- near-interface H_i at the GaN(0001)/pseudomorphic Al$_{0.5}$Ga$_{0.5}$N interface, 0.1 Å into the Al0.5Ga0.5N from interface 2, the N face, (000-1), of GaN against Al0.5Ga0.5N, bonded to 1 Ga + 1 N at charge +1, bonded to 2 Al + 1 Ga at charge -1: TASK (remark: one site in one model; the same calculation in HSE06 missed its lab check) transition level above valence band of GaN (+1/-1) 2.24 eV
- ordered Hf$_{0.5}$Zr$_{0.5}$O$_{2}$ in P$\bar{1}$, Ce atom occupying a Hf lattice site (Ce$_{\mathrm{Hf}}$), ordered alloy: HSE06 (remark: not checked against measurements) zero phonon line (hole capture at charge -1) 3.58 eV, relaxation energy (hole capture at charge -1) 0.99 eV, mean phonon energy (hole capture at charge -1) 78 meV, lower bound on the Huang Rhys factor (hole capture at charge -1) 12.8, classical barrier to nonradiative capture (hole capture at charge -1) 1.68 eV, emission peak if radiative (hole capture at charge -1) 2.58 eV
- dimerized Si(100)-(2×1) with one terminal Si-H bond per dimer atom, etch step (*Si)2(*SiH)SiI + HI(g) → (*Si)(*SiH)SiI2 + *SiH (HI breaking the Si-Si back bond), 1.18 nm² surface cell: HSE06-D3(BJ)//r²SCAN+rVV10 (remark: its k-points omit Γ, so the gap may be too wide) theoretical gap of the thin slab with its surface states (before the step) 2.11 eV, highest occupied level of the slab (before the step, relative to vacuum) -5.70 eV, lowest unoccupied level of the slab (before the step, relative to vacuum) -3.59 eV, theoretical gap of the thin slab with its surface states (at the transition state) 1.91 eV, theoretical gap of the thin slab with its surface states (with the products adsorbed) 1.70 eV
- reaction Mo(CH2CHCH2)Cp(CO)2* → MoCp(CO)2* + CH2CHCH2* on Mo(110) precovered with 4.6 O per nm², surface cell area 1.75 nm²: rev-vdW-DF2 (remark: this method missed its lab check on clean surfaces' barriers) activation barrier from the adsorbed reactant 0.46 eV
- clean β-Si$_{3}$N$_{4}$(0001) slab, surface N atom (bonded to 2 Si, and to Al of the adsorbate; 0.4 Å below the adsorbate-free surface's top heavy atom; one of 3 alike) beside reacted AlEt3 (split into Al (on N) and 3 × C2H5 (on Si)), adsorbed at an areal density of 0.67/nm²: r²SCAN on r²SCAN+rVV10 geometries (remark: the surface is metastable, as it has a lower form; other products may be lower) Bader charge of N (ground state) -2.29 e, Bader charge of N (with the core hole, counting its charge) -1.72 e, range of the initial-state N 1s shifts over the like atoms (highest less lowest) 0.07 eV
- alpha-quartz silicon dioxide, complex formed by a Ga atom occupying a Si lattice site and Na in an interstitial position (Ga$_{\mathrm{Si}}$–Na$_{\mathrm{i}}$), spin-1/2 center with charge +1 and roughly C1 symmetry: DD-PBE0 on HSE06 geometries (remark: HSE06, which gave the structure, may spread the hole too far) net spin on all the Ga atoms -0.01 electrons, net spin on all the Na atoms 0.00 electrons, net spin on all the O atoms 1.02 electrons, net spin on all the Si atoms -0.01 electrons
- Ir(CH$_{2}$CHCH$_{2}$)$_{3}$* dissociation to Ir(CH$_{2}$CHCH$_{2}$)$_{2}$(CH$_{2}$CHCH)* + H* on NH/Ir(211) with 7.7 NH species/nm², surface cell area 1.82 nm²: harmonic transition-state theory on r²SCAN+rVV10//rev-vdW-DF2 (remark: the same calculation in rev-vdW-DF2 missed its lab check on clean surfaces' barriers; the layer rearranges into a higher form than its reference, and a lower one may exist; may be too fast, as any rise to the separated fragments isn't counted) log10 of the forward rate constant in s⁻¹ (200 °C) 12.0, log10 of the forward rate constant in s⁻¹ (300 °C) 12.1, log10 of the forward rate constant in s⁻¹ (400 °C) 12.2, log10 of the reaction probability per collision from the gas (300 °C, if the layer doesn't block it) 0.0
- As_Ga close to the Al$_{2}$O$_{3}$–In$_{0.5}$Ga$_{0.5}$As(001) interface, In$_{0.5}$Ga$_{0.5}$As As-terminated, 5.4 Å from interface 2 on the In$_{0.5}$Ga$_{0.5}$As side, lower As-terminated In$_{0.5}$Ga$_{0.5}$As (001) abutting Al$_{2}$O$_{3}$, 4×As coordination: HISS (remark: one site in one model; the same calculation in HSE06 missed its lab check) effective correlation energy U (charge +1) 0.29 eV, effective correlation energy U (charge 0) 0.75 eV
- N on O's site near the interface of Al2O3 on GaN(0001), 1.1 Å into the amorphous Al2O3 from interface 1, the Ga face, (0001), of GaN against Al2O3, at a site bonded to 2 Al + 1 Ga: HISS (remark: one site in one model; the glass itself may hold the carrier; includes a wider rearrangement of the stack; not converged with the cell's size; its depth differs with its charge; the same calculation in HSE06 missed its lab check) transition level above valence band of GaN (+3/+2) 0.33 eV
- an intermediate of the gas-phase oxidative addition Rh(EtCp) + H2S → RhH(EtCp)(SH), triplet, with both the old and the new bonds: ωB97X-D3(BJ) S-H distance (bond that the reaction breaks) 1.44 Å, S-H Mayer bond order (bond that the reaction breaks) 0.74, Rh-S distance (bond that the reaction forms) 2.38 Å, Rh-S Mayer bond order (bond that the reaction forms) 0.60, Rh-H distance (bond that the reaction forms) 1.85 Å, Rh-H Mayer bond order (bond that the reaction forms) 0.24
- amorphous HfO$_{2}$ with a surface OH concentration of 6.7 per nm², reaction O-AlMe2* + H2O → O-AlMe(OH)* + CH4 (co-reactant's ligand exchange; following O-H* + AlMe3 → O-AlMe2* + CH4; the grafted Al is bonded to one O and one OH of the surface), 1.19 nm² surface cell: HSE06-D3(BJ)//r²SCAN+rVV10 (remark: not checked against measurements; one patch of a glass that a learned potential made; other bonds change too) reaction energy (from the separated reactants to the separated products) -0.80 eV, reaction energy (from the separated reactants to the adsorbed products, before desorption) -1.03 eV, desorption energy of the gaseous product 0.23 eV
- diffusion of the O vacancy along the Σ3 (112)[1-10] symmetric tilt grain boundary in rock-salt MgO, charge state 0: DD-PBE0 (remark: the same calculation in r2SCAN missed its lab check; not relaxed in its magnetic state) migration barrier in the easiest direction minus the bulk's -2.01 eV, migration barrier in the easiest direction minus the bulk's, plus the segregation energy -2.79 eV
- alpha-stannous oxide, complex formed by a F atom occupying an O lattice site and a missing O atom (F$_{\mathrm{O}}$–v$_{\mathrm{O}}$), charge +1, atom: O with 4 Sn at 2.15 to 2.26 Å, 2.7 Å from the defect: PBEsol ΔSCF on r²SCAN geometries (remark: such values missed their lab check) core-level O 1s binding-energy shift (relative to the perfect crystal) 0.30 eV
- amorphous InZnO_x (In/Zn = 1/2), O atom (bonded to 1 In and 3 Zn; 2.85 Å from the defect) at an O vacancy (charge 0; the missing O was bonded to 2 In and 1 Zn; nearest metals Zn at 1.6 Å, In at 1.7 Å, In at 1.8 Å, In at 3.3 Å and Zn at 3.6 Å): LAK on r²SCAN geometries (remark: such values missed their lab check; a learned potential made the glass) quadrupole coupling C_Q of ¹⁷O -1.22 MHz
- initially bare α-Al2O3(1-102), after replacing 6.6 O per nm² by 2 Br each, 1.22 nm² cell: HSE06//r²SCAN+rVV10 (remark: a rebuilt layer, which a real surface needn't reach) highest occupied level of the slab's upper half (relative to vacuum) -7.63 eV, lowest unoccupied level of the slab's upper half (relative to vacuum) -2.80 eV
- carbon in Fd$\bar{3}$m, complex formed by a substitutional Ge impurity and a substitutional Mg impurity (Ge$_{\mathrm{C}}$–Mg$_{\mathrm{C}}$), N↑ − N↓ equivalent to 0 μB at q = 0 and 1 μB at q = -1: HISS (remark: it has rearranged away from the named sites; such values missed their lab check) vertical emission energy if radiative (electron capture at charge 0) 0.43 eV, vertical photoionization energy (electron release from charge -1) 2.77 eV, vertical emission energy if radiative (hole capture at charge -1) 3.25 eV, vertical photoionization energy (hole release from charge 0) 5.58 eV
- amorphous InGaO_x (In/Ga = 1/2), In atom (bonded to 6 O; 3.43 Å from the defect) at interstitial H (charge -1; as a hydroxyl; nearest metals Ga at 2.5 Å, In at 2.7 Å, Ga at 2.8 Å, Ga at 3.0 Å and In at 3.1 Å): r2SCAN (remark: not checked against measurements; a learned potential made the glass; metals trap two of the electrons, and in HSE06 such forms are almost never as stable as charge +1; without the cell's charged background, about 0.2 eV higher per unit of positive charge; with the core hole its sign may differ) initial-state In 1s binding-energy shift (relative to its element's mean in the defect-free film) 0.05 eV, initial-state In 1s binding-energy shift (relative to the same atom without the defect) -0.04 eV
- cassiterite (stannic oxide), complex formed by an Al atom occupying a Sn lattice site and an Al atom occupying a Sn lattice site (Al$_{\mathrm{Sn}}$–Al$_{\mathrm{Sn}}$), charge -1, spin 1/2, about Cs symmetry, nucleus: O with 2 Al at 2.11 to 2.16 Å and 1 Sn at 2.21 Å, with the most spin: r²SCAN on HSE06 geometries quadrupole coupling eQVzz/h of ¹⁷O -11.6 MHz, net spin on the atom (in its Voronoi cell) 0.805 electrons
- polar orthorhombic HfO$_{2}$ (space group Pca2_1) with 3.12% of the cations replaced by Mg and 6.25% by Ta, cell relaxed to zero stress, single Hf$_{29}$Ta$_{2}$MgO$_{64}$ SQS, lowest-energy polarization inversion path found with no imposed uniformity, 32 f.u.: r²SCAN+rVV10 volume per cation site (at the transition state) 32.65 Å³, theoretical band gap (at the transition state) 4.3 eV
- PtCl₂(CO)₂* ⟶ PtCl(CO)₂* + Cl* on a 5.7 nm⁻² I-precovered, Si-terminated PtSi(011) surface (b < a < c), periodic surface cell of 1.58 square nanometres: rev-vdW-DF2 (remark: this method missed its lab check on clean surfaces' barriers; the barrier may be far too high, as the top wasn't joined to the reactant; any barrier to entering the layer is left out; no saddle, as the path falls straight to the products) energy of the proposed path's top relative to the gas-phase reactant 0.18 eV
- amorphous GaZnO_x (Ga/Zn = 2/1), Ga atom (bonded to 4 O; 3.95 Å from the defect) at interstitial H (charge -1; as a hydroxyl; nearest metals Ga at 2.5 Å, Ga at 2.7 Å, Ga at 3.1 Å, Ga at 3.3 Å and Ga at 3.3 Å): HSE06 on r²SCAN geometries (remark: such values missed their lab check; a learned potential made the glass; metals trap two of the electrons; includes a lasting rearrangement of the glass; the sign means little, as η is near 1) quadrupole coupling C_Q of ⁷¹Ga -16.2 MHz
- amorphous GaZnO_x (Ga/Zn = 1/2), Zn atom (bonded to 4 O; 3.60 Å from the defect) at interstitial H (charge -1; as H on metal; nearest metals Ga at 1.7 Å, Zn at 1.7 Å, Ga at 2.6 Å, Zn at 2.9 Å and Zn at 3.3 Å): r2SCAN (remark: such values missed their lab check; a learned potential made the glass; usually not the lowest form at this charge) quadrupole coupling C_Q of ⁶⁷Zn -19.9 MHz, field-gradient asymmetry η 0.81
- ZrN in Fm-3m, Fe on Zr's site at the coherent twin boundary through the cations on (111): r2SCAN Bader charge of Fe (on the site nearest the fault plane) 0.88 e, distance from Fe to its nearest atom (on the site nearest the fault plane) 2.367 Å, Bader charge of Fe (far from the fault) 1.06 e, distance from Fe to its nearest atom (far from the fault) 2.29 Å, relaxation volume (far from the fault) -3.3 Å³
- diamond-cubic Ge in Fd-3m, vacancy of Ge next to a vacancy of Ge, net spin 2 μB at charge -2 and 1 μB at charge -3: HSE06 (remark: the spin is unsure; a lower electronic state was found; less sure for a partly filled level; from an extrapolated curve; such barriers missed their lab check, and real ones can be far lower) classical capture barrier from the configuration-coordinate curves (electron capture at charge -2) 0.23 eV, classical capture barrier from the configuration-coordinate curves (hole capture at charge -3) 1.25 eV
- defect complex of C_O and H near the interface of amorphous HfO$_{2}$ on amorphous InGa$_{3}$Zn$_{2}$O$_{8}$, a-HfO$_{2}$ side of interface 1, d = 0.1 Å: HSE06 (remark: one site in one model; a metastable level; the glass itself may hold the carrier; the passivant doesn't stay bonded at the defect; includes a wider rearrangement of the stack; its depth differs with its charge; this method missed its lab check) transition level above valence band of amorphous InGa3Zn2O8 (+4/+3) 2.60 eV
- SiC in F-43m, Cu on Si's site at the C core of the 90° Shockley partial, Burgers vector 1/6⟨112⟩, line along ⟨110⟩, glide plane (111), core structure: glide set, with the double-period reconstruction, one defect per 12.3 Å of line: r2SCAN (remark: this method missed its lab check in Si) binding energy to the dislocation (positive if they attract, charge 0) 1.62 eV, binding energy to the dislocation (positive if they attract, charge +1) 1.82 eV, binding energy to the dislocation (positive if they attract, charge -1) 1.77 eV
- ruthenium oxide in P4$_{2}$/mnm, P bound to the Ru vacancy, P at a site neighboring 6 O: r2SCAN (remark: run without spin, though r2SCAN would give the crystal moments) vibrational energy ħω of P in the fixed host (lowest of three modes) 51 meV, vibrational energy ħω of P in the fixed host (middle of three modes) 52 meV, vibrational energy ħω of P in the fixed host (highest of three modes) 55 meV
- hexagonal boron nitride, complex formed by a Mg atom occupying a B lattice site and a missing N atom (Mg$_{\mathrm{B}}$–v$_{\mathrm{N}}$), at the measured lattice, charge -1, spin 1/2, about Cs symmetry, nucleus: N with 3 B at 1.44 to 1.45 Å, 3.28 Å from the atom with the most spin, mean of 2 alike: r²SCAN on HSE06 geometries quadrupole coupling eQVzz/h of ¹⁴N -0.08 MHz, net spin on the atom (in its Voronoi cell) 0.010 electrons
- a-In–Ga–Zn–O with cation ratio In:Ga:Zn = 3:1:1, In atom (bonded to 5 O; 3.77 Å from the defect) at an O vacancy with one H 2.1 Å away (charge -1; as H on metal; the missing O was bonded to 1 In and 3 Zn; the metals nearest to the vacant site are Zn at 1.6 Å, Zn at 1.9 Å, In at 2.0 Å, Zn at 2.7 Å and Zn at 3.3 Å): LAK on r²SCAN geometries (remark: such values missed their lab check, which had only other elements; a learned potential made the glass; it may ionize in a larger cell; metals trap two of the electrons, and in HSE06 such forms are almost never as stable as charge +1) quadrupole coupling C_Q of ¹¹⁵In 217 MHz
- bare (110)-oriented In$_{0.5}$Ga$_{0.5}$As substrate, etch step NF3(g) → F (on 1 In) + NF2 (on 1 As) (NF3 breaking its N-F bond), 1.46 nm² surface cell: rev-vdW-DF2//r²SCAN+rVV10 (remark: not checked against measurements; the alloy is an ordered stand-in) activation barrier (from the adsorbed state) 0.04 eV, transition-state energy (relative to the separated reactants) -0.11 eV, reverse barrier 1.67 eV, overall barrier (largest rise from any state to a later one) 0.04 eV
- gas-phase dissociative electron attachment e⁻ + NbF5(PMe3) → NbF4(PMe3)⁻ + F: r²SCAN-D4//ωB97X-D3(BJ) (remark: not checked against measurements) thermochemical threshold energy at 0 K 4.67 eV
- O vacancy near the amorphous La$_{2}$O$_{3}$/amorphous SiO$_{2}$ interface, 4.6 Å deep in the a-SiO$_{2}$ layer measured from interface 2, bonded to 2 Si: HISS (remark: one site in one model; the same calculation in HSE06 missed its lab check) effective correlation energy U (charge -1) -0.15 eV